* the gas-phase reaction NbCl5 + HF → NbFCl4 + HCl: PBE0-D3(BJ) magnitude of the transition state's imaginary frequency 623 cm-1, F-H distance in the transition state (breaking bond) 1.203 Å, Nb-Cl distance in the transition state (breaking bond) 2.642 Å, Cl-H distance in the transition state (forming bond) 1.502 Å, Nb-F distance in the transition state (forming bond) 2.081 Å
* (0001) face of β-Si<sub>3</sub>N<sub>4</sub> bearing 6.0 NH<sub>2</sub> and 6.0 NH per 100 Å², reaction N-SiH2(NEt2)* + NH2 → N-SiH(NEt2)* + NH3 (hydrogen abstraction by a radical; following N-H* + SiH2(NEt2)2 → N-SiH2(NEt2)* + HNEt2; the grafted Si is bonded to one NH of the surface), cell area 1.50 nm²: HSE06-D3(BJ)//r2SCAN+rVV10 computed gap of the thin slab with its surface states (before the step) 4.20 eV, highest occupied level of the slab (before the step, relative to vacuum) -4.97 eV, lowest unoccupied level of the slab (before the step, relative to vacuum) -0.77 eV, computed gap of the thin slab with its surface states (at the transition state) 2.22 eV, computed gap of the thin slab with its surface states (after the step, with any gaseous product gone) 2.65 eV, highest occupied level of the slab (after the step, with any gaseous product gone, relative to vacuum) -4.19 eV
* reaction Ti(CH3CH(CH3)OH)(CH3CH(CH3)O)(NH)* → Ti(CH3CH(CH3)O)(NH)* + CH3CH(CH3)OH* on N/Ti-terminated TiN(100): harmonic transition-state theory on r2SCAN+rVV10//rev-vdW-DF2 (remark: the same calculation in rev-vdW-DF2 missed its lab check on barriers) log10 of the forward rate constant in s⁻¹ (200 °C) 9.6, log10 of the forward rate constant in s⁻¹ (300 °C) 10.1, log10 of the forward rate constant in s⁻¹ (400 °C) 10.4
* MoO<sub>3</sub>(ads) on Mo(110): r2SCAN+rVV10//rev-vdW-DF2 (remark: the same calculation in rev-vdW-DF2 missed its lab check; some starts fell apart, so it may be short-lived) adsorption energy (negative if bound) -6.71 eV, formation energy (against Mo(s), H2O(g) and H2(g)) -3.20 eV
* AlN(0001), with NH2 on three in four of the top Al atoms and NH3 on the rest, reaction N-H* + MoO2(acac)2 → N-MoO2(acac)* + Hacac (MoO2(acac)2 = bis(acetylacetonato)dioxomolybdenum), 1.00 nm² cell, gas at 10 Pa: transition-state theory on r2SCAN+rVV10 (remark: this method missed its lab check on sticking probabilities; a higher saddle may lie on the way; an unconfirmed saddle; an upper limit; crowded by its periodic images; from a constrained structure, not a true saddle; other bonds change too; the polar slab has an unscreened field) log10 of the net rate per site in s⁻¹, ignoring competing reactions (150 °C) -14.0, log10 of the net rate per site in s⁻¹, ignoring competing reactions (250 °C) -12.0, log10 of the net rate per site in s⁻¹, ignoring competing reactions (350 °C) -10.6, log10 of the net rate per site in s⁻¹, ignoring competing reactions (450 °C) -9.6
* zinc-blende GeSi (space group F-43m), Ta on Ge's site: r2SCAN with HSE06 band edges (remark: spin-orbit coupling matters here, and is left out; less sure for a partly filled d or f shell) transition level above valence band (0/-1) 0.55 eV, transition level below conduction band (0/-1) 0.55 eV
* amorphous oxide of In and Zn in the atomic ratio 1:1, O atom (bonded to 2 In and 2 Zn at 1.94 to 2.18 Å) (the higher in coupling of 2 such), pristine, quenched model 2: DFT (r2SCAN) (remark: such values missed their lab check; a learned potential made the glass) quadrupole coupling C_Q of ¹⁷O 2.74 MHz, field-gradient asymmetry η 0.38
* clean Si(001)-2x1, reaction SnCl2(g) → SnCl2* (addition to dangling bonds; the Sn atom bridges the two sites) at the two atoms of one dimer (bare Si and bare Si), 2.36 nm² supercell: RPBE//r2SCAN+rVV10 (remark: not checked against measurements; other bonds change too) reaction energy (from the separated reactants to the product) -1.36 eV